Crystal & Symmetry & Case & Theory & Remark & Result \\
\hline
MgCu$_{2}$SiTe$_{3}$S & Cm & conduction-band electrons & HSE06 + spin-orbit coupling & - & thermoelectric power (TEP) at 600 K with doping of 1e+18 per cubic centimetre -508 μV/K; thermoelectric power (TEP) at 600 K with doping of 1e+19 per cubic centimetre -314 μV/K; thermoelectric power (TEP) at 600 K with doping of 1e+20 per cubic centimetre -148 μV/K; thermoelectric power (TEP) at 600 K with doping of 1e+21 per cubic centimetre -78 μV/K \\
orthorhombic SiP$_{2}$ & Pbam & free holes & r2SCAN + spin-orbit coupling & - & thermoelectric power (TEP) at 600 K with doping of 1e+18 per cubic centimetre 645 μV/K; thermoelectric power (TEP) at 600 K with doping of 1e+19 per cubic centimetre 447 μV/K; thermoelectric power (TEP) at 600 K with doping of 1e+20 per cubic centimetre 254 μV/K; thermoelectric power (TEP) at 600 K with doping of 1e+21 per cubic centimetre 90 μV/K \\
YGaO3 & P63/mmc & electrons & HSE06 + spin-orbit coupling & - & thermoelectric power (TEP) at 600 K with doping of 1e+18 per cubic centimetre -454 μV/K; thermoelectric power (TEP) at 600 K with doping of 1e+19 per cubic centimetre -261 μV/K; thermoelectric power (TEP) at 600 K with doping of 1e+20 per cubic centimetre -102 μV/K \\
Ti$_{2}$ZrPb$_{3}$O$_{9}$ & Cm & free holes & HSE06 + spin-orbit coupling & - & thermoelectric power (TEP) at 600 K with doping of 1e+18 per cubic centimetre 580 μV/K; thermoelectric power (TEP) at 600 K with doping of 1e+19 per cubic centimetre 383 μV/K; thermoelectric power (TEP) at 600 K with doping of 1e+20 per cubic centimetre 193 μV/K; thermoelectric power (TEP) at 600 K with doping of 1e+21 per cubic centimetre 52 μV/K \\
Mo$_{2}$ZrO$_{8}$ & C2/c & conduction-band electrons & HSE06 + spin-orbit coupling & - & thermoelectric power (TEP) at 600 K with doping of 1e+18 per cubic centimetre -683 μV/K; thermoelectric power (TEP) at 600 K with doping of 1e+19 per cubic centimetre -485 μV/K; thermoelectric power (TEP) at 600 K with doping of 1e+20 per cubic centimetre -292 μV/K; thermoelectric power (TEP) at 600 K with doping of 1e+21 per cubic centimetre -128 μV/K \\
CsAgN$_{2}$O$_{6}$ & C2/m & free holes & HSE06 + spin-orbit coupling & The holes are so heavy that they may hop rather than move in bands, which the calculation assumes & thermoelectric power (TEP) at 600 K with doping of 1e+18 per cubic centimetre 833 μV/K; thermoelectric power (TEP) at 600 K with doping of 1e+19 per cubic centimetre 635 μV/K; thermoelectric power (TEP) at 600 K with doping of 1e+20 per cubic centimetre 436 μV/K; thermoelectric power (TEP) at 600 K with doping of 1e+21 per cubic centimetre 236 μV/K \\
La$_{2}$SiO$_{5}$ & C2/c & free holes & HSE06 + spin-orbit coupling & The holes are so heavy that they may hop rather than move in bands, which the calculation assumes & thermoelectric power (TEP) at 600 K with doping of 1e+18 per cubic centimetre 790 μV/K; thermoelectric power (TEP) at 600 K with doping of 1e+19 per cubic centimetre 592 μV/K; thermoelectric power (TEP) at 600 K with doping of 1e+20 per cubic centimetre 394 μV/K; thermoelectric power (TEP) at 600 K with doping of 1e+21 per cubic centimetre 201 μV/K \\
Ti$_{2}$Bi$_{2}$O$_{7}$ & C2/m & conduction-band electrons & r2SCAN + spin-orbit coupling & - & thermoelectric power (TEP) at 600 K with doping of 1e+18 per cubic centimetre -631 μV/K; thermoelectric power (TEP) at 600 K with doping of 1e+19 per cubic centimetre -434 μV/K; thermoelectric power (TEP) at 600 K with doping of 1e+20 per cubic centimetre -249 μV/K; thermoelectric power (TEP) at 600 K with doping of 1e+21 per cubic centimetre -109 μV/K \\
CdAg$_{2}$SiTeS$_{3}$ & Cm & conduction-band electrons & r2SCAN + spin-orbit coupling & - & thermoelectric power (TEP) at 600 K with doping of 1e+18 per cubic centimetre -377 μV/K; thermoelectric power (TEP) at 600 K with doping of 1e+19 per cubic centimetre -190 μV/K; thermoelectric power (TEP) at 600 K with doping of 1e+20 per cubic centimetre -63 μV/K \\
La3AuO6 & P2/m & holes & HSE06 + spin-orbit coupling & - & thermoelectric power (TEP) at 600 K with doping of 1e+18 per cubic centimetre 745 μV/K; thermoelectric power (TEP) at 600 K with doping of 1e+19 per cubic centimetre 546 μV/K; thermoelectric power (TEP) at 600 K with doping of 1e+20 per cubic centimetre 349 μV/K; thermoelectric power (TEP) at 600 K with doping of 1e+21 per cubic centimetre 156 μV/K \\
SnY$_{2}$F$_{8}$ & C2/m & conduction-band electrons & r2SCAN + spin-orbit coupling & - & thermoelectric power (TEP) at 600 K with doping of 1e+18 per cubic centimetre -638 μV/K; thermoelectric power (TEP) at 600 K with doping of 1e+19 per cubic centimetre -441 μV/K; thermoelectric power (TEP) at 600 K with doping of 1e+20 per cubic centimetre -249 μV/K; thermoelectric power (TEP) at 600 K with doping of 1e+21 per cubic centimetre -105 μV/K \\
Hg$_{4}$MgTe$_{5}$ & I-4m2 & conduction-band electrons & HSE06 + spin-orbit coupling & - & thermoelectric power (TEP) at 600 K with doping of 1e+18 per cubic centimetre -165 μV/K; thermoelectric power (TEP) at 600 K with doping of 1e+19 per cubic centimetre -78 μV/K \\
W$_{3}$Y$_{2}$Ba$_{6}$O$_{18}$ & R-3m & conduction-band electrons & HSE06 + spin-orbit coupling & - & thermoelectric power (TEP) at 600 K with doping of 1e+18 per cubic centimetre -749 μV/K; thermoelectric power (TEP) at 600 K with doping of 1e+19 per cubic centimetre -551 μV/K; thermoelectric power (TEP) at 600 K with doping of 1e+20 per cubic centimetre -352 μV/K; thermoelectric power (TEP) at 600 K with doping of 1e+21 per cubic centimetre -147 μV/K \\
MgCaSrP$_{2}$ & Cmc2$_{1}$ & free holes & r2SCAN + spin-orbit coupling & - & thermoelectric power (TEP) at 600 K with doping of 1e+18 per cubic centimetre 558 μV/K; thermoelectric power (TEP) at 600 K with doping of 1e+19 per cubic centimetre 362 μV/K; thermoelectric power (TEP) at 600 K with doping of 1e+20 per cubic centimetre 184 μV/K; thermoelectric power (TEP) at 600 K with doping of 1e+21 per cubic centimetre 83 μV/K \\
AlMg$_{2}$SbO$_{6}$ & R3 & conduction-band electrons & r2SCAN + spin-orbit coupling & - & thermoelectric power (TEP) at 600 K with doping of 1e+18 per cubic centimetre -474 μV/K; thermoelectric power (TEP) at 600 K with doping of 1e+19 per cubic centimetre -279 μV/K; thermoelectric power (TEP) at 600 K with doping of 1e+20 per cubic centimetre -111 μV/K \\
BiP$_{3}$O$_{9}$ & P2$_{1}$/c & conduction-band electrons & HSE06 + spin-orbit coupling & - & thermoelectric power (TEP) at 600 K with doping of 1e+18 per cubic centimetre -744 μV/K; thermoelectric power (TEP) at 600 K with doping of 1e+19 per cubic centimetre -546 μV/K; thermoelectric power (TEP) at 600 K with doping of 1e+20 per cubic centimetre -348 μV/K; thermoelectric power (TEP) at 600 K with doping of 1e+21 per cubic centimetre -153 μV/K \\
MoW$_{3}$S$_{8}$ & P-6m2 & free holes & HSE06 + spin-orbit coupling & - & thermoelectric power (TEP) at 600 K with doping of 1e+18 per cubic centimetre 523 μV/K; thermoelectric power (TEP) at 600 K with doping of 1e+19 per cubic centimetre 326 μV/K; thermoelectric power (TEP) at 600 K with doping of 1e+20 per cubic centimetre 149 μV/K; thermoelectric power (TEP) at 600 K with doping of 1e+21 per cubic centimetre 66 μV/K \\
KYB$_{4}$H$_{16}$ & Cmcm & free holes & r2SCAN + spin-orbit coupling & - & thermoelectric power (TEP) at 600 K with doping of 1e+18 per cubic centimetre 788 μV/K; thermoelectric power (TEP) at 600 K with doping of 1e+19 per cubic centimetre 590 μV/K; thermoelectric power (TEP) at 600 K with doping of 1e+20 per cubic centimetre 392 μV/K; thermoelectric power (TEP) at 600 K with doping of 1e+21 per cubic centimetre 200 μV/K \\
GaZn$_{2}$CuTe$_{4}$ & I-42m & free holes & r2SCAN + spin-orbit coupling & The undoped crystal's own electrons and holes change the coefficient by 10 μV/K or more up to 10¹⁸ per cm³ at 900 K, and the second set's often at heavier doping and lower temperature too. Those values hang on the gap, and on giving electrons and holes the same relaxation time. r2SCAN usually makes a gap too narrow. HSE06 gives these bands a gap of 1.54 eV & thermoelectric power (TEP) at 600 K with doping of 1e+18 per cubic centimetre 545 μV/K; thermoelectric power (TEP) at 600 K with doping of 1e+19 per cubic centimetre 349 μV/K; thermoelectric power (TEP) at 600 K with doping of 1e+20 per cubic centimetre 170 μV/K; thermoelectric power (TEP) at 600 K with doping of 1e+21 per cubic centimetre 63 μV/K \\
NbAu$_{3}$Te$_{2}$Se$_{2}$ & Cmm2 & conduction-band electrons & HSE06 + spin-orbit coupling & - & thermoelectric power (TEP) at 600 K with doping of 1e+18 per cubic centimetre -710 μV/K; thermoelectric power (TEP) at 600 K with doping of 1e+19 per cubic centimetre -512 μV/K; thermoelectric power (TEP) at 600 K with doping of 1e+20 per cubic centimetre -319 μV/K; thermoelectric power (TEP) at 600 K with doping of 1e+21 per cubic centimetre -146 μV/K \\
In$_{4}$AsP$_{3}$ & P-43m & conduction-band electrons & r2SCAN + spin-orbit coupling & - & thermoelectric power (TEP) at 600 K with doping of 1e+18 per cubic centimetre -244 μV/K; thermoelectric power (TEP) at 600 K with doping of 1e+19 per cubic centimetre -96 μV/K \\
MoCaN$_{3}$ & C2/m & free holes & HSE06 + spin-orbit coupling & - & thermoelectric power (TEP) at 600 K with doping of 1e+18 per cubic centimetre 816 μV/K; thermoelectric power (TEP) at 600 K with doping of 1e+19 per cubic centimetre 618 μV/K; thermoelectric power (TEP) at 600 K with doping of 1e+20 per cubic centimetre 419 μV/K; thermoelectric power (TEP) at 600 K with doping of 1e+21 per cubic centimetre 216 μV/K \\
YbClF & P4/nmm & electrons & r2SCAN + spin-orbit coupling & The undoped crystal's own electrons and holes change the coefficient by 10 μV/K or more up to 10¹⁹ per cm³ at 600 K and up to 10²⁰ at 900 K, and the second set's often at heavier doping and lower temperature too. Those values hang on the gap, and on giving electrons and holes the same relaxation time. r2SCAN usually makes a gap too narrow. HSE06 gives these bands a gap of 2.61 eV & thermoelectric power (TEP) at 600 K with doping of 1e+18 per cubic centimetre -326 μV/K; thermoelectric power (TEP) at 600 K with doping of 1e+19 per cubic centimetre -299 μV/K; thermoelectric power (TEP) at 600 K with doping of 1e+20 per cubic centimetre -165 μV/K; thermoelectric power (TEP) at 600 K with doping of 1e+21 per cubic centimetre -53 μV/K \\
Pb$_{2}$O$_{3}$ & R-3 & conduction-band electrons & HSE06 + spin-orbit coupling & - & thermoelectric power (TEP) at 600 K with doping of 1e+18 per cubic centimetre -620 μV/K; thermoelectric power (TEP) at 600 K with doping of 1e+19 per cubic centimetre -423 μV/K; thermoelectric power (TEP) at 600 K with doping of 1e+20 per cubic centimetre -229 μV/K; thermoelectric power (TEP) at 600 K with doping of 1e+21 per cubic centimetre -74 μV/K \\
ErBi2O4I & P4/mmm, No. 123 & p-type conduction & HSE06 & - & thermoelectric power (TEP) at 600 K with doping of 1e+18 per cubic centimetre 667 μV/K; thermoelectric power (TEP) at 600 K with doping of 1e+19 per cubic centimetre 469 μV/K; thermoelectric power (TEP) at 600 K with doping of 1e+20 per cubic centimetre 272 μV/K; thermoelectric power (TEP) at 600 K with doping of 1e+21 per cubic centimetre 100 μV/K \\
PbSe & Cmcm & conduction-band electrons & HSE06 + spin-orbit coupling & - & thermoelectric power (TEP) at 600 K with doping of 1e+18 per cubic centimetre -570 μV/K; thermoelectric power (TEP) at 600 K with doping of 1e+19 per cubic centimetre -376 μV/K; thermoelectric power (TEP) at 600 K with doping of 1e+20 per cubic centimetre -204 μV/K; thermoelectric power (TEP) at 600 K with doping of 1e+21 per cubic centimetre -81 μV/K \\
ZnSe & R3m & holes & HSE06 + spin-orbit coupling & - & thermoelectric power (TEP) at 600 K with doping of 1e+18 per cubic centimetre 588 μV/K; thermoelectric power (TEP) at 600 K with doping of 1e+19 per cubic centimetre 391 μV/K; thermoelectric power (TEP) at 600 K with doping of 1e+20 per cubic centimetre 203 μV/K; thermoelectric power (TEP) at 600 K with doping of 1e+21 per cubic centimetre 70 μV/K \\
In$_{2}$CaSr$_{2}$As$_{4}$ & C2/m & free holes & HSE06 + spin-orbit coupling & - & thermoelectric power (TEP) at 600 K with doping of 1e+18 per cubic centimetre 573 μV/K; thermoelectric power (TEP) at 600 K with doping of 1e+19 per cubic centimetre 381 μV/K; thermoelectric power (TEP) at 600 K with doping of 1e+20 per cubic centimetre 192 μV/K; thermoelectric power (TEP) at 600 K with doping of 1e+21 per cubic centimetre 70 μV/K \\
Si & - & conduction-band electrons & HSE06 + spin-orbit coupling & - & thermoelectric power (TEP) at 600 K with doping of 1e+18 per cubic centimetre -600 μV/K; thermoelectric power (TEP) at 600 K with doping of 1e+19 per cubic centimetre -403 μV/K; thermoelectric power (TEP) at 600 K with doping of 1e+20 per cubic centimetre -216 μV/K; thermoelectric power (TEP) at 600 K with doping of 1e+21 per cubic centimetre -85 μV/K \\
RhAgS$_{2}$ & R-3m & conduction-band electrons & r2SCAN + spin-orbit coupling & The undoped crystal's own electrons and holes change the coefficient by 10 μV/K or more up to 10¹⁸ per cm³ at 900 K, and the second set's often at heavier doping and lower temperature too. Those values hang on the gap, and on giving electrons and holes the same relaxation time. r2SCAN usually makes a gap too narrow. HSE06 gives these bands a gap of 1.64 eV & thermoelectric power (TEP) at 600 K with doping of 1e+18 per cubic centimetre -597 μV/K; thermoelectric power (TEP) at 600 K with doping of 1e+19 per cubic centimetre -400 μV/K; thermoelectric power (TEP) at 600 K with doping of 1e+20 per cubic centimetre -211 μV/K; thermoelectric power (TEP) at 600 K with doping of 1e+21 per cubic centimetre -76 μV/K \\
AlY$_{2}$F$_{9}$ & P-3m1 & free holes & HSE06 + spin-orbit coupling & - & thermoelectric power (TEP) at 600 K with doping of 1e+18 per cubic centimetre 859 μV/K; thermoelectric power (TEP) at 600 K with doping of 1e+19 per cubic centimetre 660 μV/K; thermoelectric power (TEP) at 600 K with doping of 1e+20 per cubic centimetre 462 μV/K; thermoelectric power (TEP) at 600 K with doping of 1e+21 per cubic centimetre 263 μV/K \\
Ta$_{2}$Lu$_{2}$O$_{7}$ & Fd-3m & free holes & HSE06 + spin-orbit coupling & - & thermoelectric power (TEP) at 600 K with doping of 1e+18 per cubic centimetre 27 μV/K; thermoelectric power (TEP) at 600 K with doping of 1e+19 per cubic centimetre 30 μV/K; thermoelectric power (TEP) at 600 K with doping of 1e+20 per cubic centimetre 56 μV/K; thermoelectric power (TEP) at 600 K with doping of 1e+21 per cubic centimetre 30 μV/K \\